With r2SCAN, we obtain for Ru2CuSn (No. 225) a net magnetization of 0.36 μ_B/atom.